Calculated properties

At the HSE06-D3(BJ)//r2SCAN+rVV10 level, the reaction Al* + DME(g) → Al(DME)* (DME = 1,2-dimethoxyethane) at the added Al atom (originally bonded to 5 F) on α-AlF3(01-12) + 1 AlF3 (1.92 nm² supercell) (remark: not checked against measurements; a state may be metastable) shows a reaction energy ΔE for taking up the ligand of -1.89 eV.
At the RPBE//r2SCAN+rVV10 level, the reaction Ga* + PMe3(g) → Ga(PMe3)* at the added Ga atom (originally bonded to 6 F) on GaF3(01-12) with a single GaF3 unit added (2.01 nm² supercell) (remark: not checked against measurements; a state may be metastable) shows a reaction energy ΔE for taking up the ligand of -1.57 eV.
According to HSE06-D3(BJ)//r2SCAN+rVV10, the reaction Zr(SCH3)2* + CH3SH(g) → Zr(SCH3)3* + H* (on O) at a top Zr atom (originally bonded to 6 O) on clean (-111)-oriented slab of monoclinic ZrO2 (1.33 nm² supercell) (remark: not checked against measurements; a state may be metastable) has a reaction energy ΔE for taking up the ligand of -0.17 eV.